Simulation summary

With LDA on r2SCAN+rVV10 geometries, we obtain for a free-standing (110) slab of tetragonal (P42/nmc) ZrO2 with 6 cation layers (indexed on a 3.6 × 3.6 × 5.2 Å cell, with 1 H2O taken up on each face per 26 Å² cell) (remark: not checked against measurements; it may have no barrier to the lower form; only metastable) a total energy referenced to the bulk monoclinic (P21/c) crystal and isolated H2O molecules at T = 0 K of 251.5 meV per cation.